A Zn atom (bonded to 4 O at 1.93 to 1.99 Å) in non-crystalline In-Zn oxide of metal composition In:Zn = 1:5 (defect-free, melt-quenched sample 1) was studied in r2SCAN (remark: such values missed their lab check; a learned potential made the glass), where its ⁶⁷Zn NMR quadrupolar coupling parameter C_Q equals 15.0 MHz and its quadrupole asymmetry parameter η equals 0.82.
Within LAK on r2SCAN geometries, a Zn atom (bonded to 4 O; 2.45 Å from the defect) at an O vacancy (charge 0; the missing O was bonded to 2 In and 2 Zn; nearest metals Zn at 1.6 Å, In at 1.7 Å, In at 2.4 Å, Zn at 2.4 Å and Zn at 3.7 Å) in a-In–Ga–Zn–O with cation ratio In:Ga:Zn = 2:1:3 (remark: such values missed their lab check; a learned potential made the glass) is found to have a ⁶⁷Zn NMR quadrupolar coupling parameter C_Q of 25.4 MHz.